At the r²SCAN+rVV10 level, a single W adatom on W(110) with Ti in a quarter of its top layer (remark: the added element's arrangement is assumed) shows a nearest-neighbor W distance at the saddle point of the minimum-barrier hop of 2.36 Å, a transition-state height above the clean surface's topmost atom, for the lowest-barrier hop of 1.75 Å, a QTAIM (Bader) charge at the saddle point of the lowest-barrier hop of -0.34 e and an unsigned Hirshfeld spin moment of the adatom in the transition state for the easiest hop of 0.00 μ_B.
According to r²SCAN+rVV10, HfO2 in the orthorhombic Pbcn structure with 3.12% Be on the cation sublattice and 1.56% charge-compensating vacancies on the O sublattice (relaxed lattice parameters and positions (zero stress), one Hf31BeO63 SQS, no configurational averaging) (remark: not checked against measurements) has a pseudocubic short-axis length of 4.913 Å, a second-longest pseudocubic lattice parameter of 5.195 Å and a longest pseudocubic lattice parameter of 5.694 Å.
At the PBE0-D3(BJ)/SMD//B3LYP-D4 level, the Si-O bond-breaking step in wet etching of SiO2 (modeled by the Si(OH)2F-OSiH3 cluster) by liquid water (associative pathway in pure water, 3 extra explicit H2O) (remark: this method missed its lab check) shows a largest free energy barrier at 25 °C measured from the reactants or any preceding minimum of 53.8 kJ mol⁻¹ and a log₁₀(k_TST/s⁻¹) per bond (pure H₂O, 25 °C) of 3.4.
According to r²SCAN, an O atom (bonded to 2 In and 2 Zn; 3.02 Å from the defect) at interstitial H (charge -1; as H on metal; nearest metals Zn at 1.6 Å, Ga at 1.8 Å, Ga at 2.7 Å, In at 3.1 Å and Ga at 3.3 Å) in a-InGaZnO4 (remark: not checked against measurements; a learned potential made the glass; usually not the lowest form at this charge; without the cell's charged background, about 0.2 eV higher per unit of positive charge; with the core hole its sign may differ) has an O 1s BE shift (initial state only) vs. mean O BE of the defect-free film of 0.40 eV and an initial-state contribution to the O 1s binding energy shift, referenced to the same atom with no defect present of -0.05 eV.
According to RPBE//rev-vdW-DF2, the reaction 21/10 [AlCl3]2(g) + TiI4(g) + 7/2 H2(g) → TiAl(s) + 14/5 AlCl2I(g) + 2/5 AlI3(g) + 7 HCl(g) (remark: this method missed its lab check, putting depositions too far uphill) has a reaction energy from total electronic energies of 8.69 eV, a Δ_rG at 200 °C, p_i = 1 bar for every gas of 5.80 eV, a Δ_rG at 300 °C, p_i = 1 bar for every gas of 5.23 eV and a Δ_rG at 400 °C, p_i = 1 bar for every gas of 4.66 eV.
At the ωB97M-V//ωB97X-D3(BJ) level, the reaction SnF2Cl(g) + e⁻ → SnFCl⁻(g) + F(g) (remark: not checked against measurements) shows a 0 K thermochemical threshold energy of 1.40 eV.
According to vdW-DF2, PH3 adsorbed on the Mo(110)(2×1)-O surface with O in threefold hollows at 1/2 ML (adsorbed without dissociation, 0.89/nm²) (remark: not checked against measurements) has an adsorption energy (negative if bound) of -0.70 eV.
According to ωB97X-D3(BJ), gaseous (CF3)2CHOH (name: hexafluoroisopropanol) has a zero-point vibrational energy of 1.716 eV.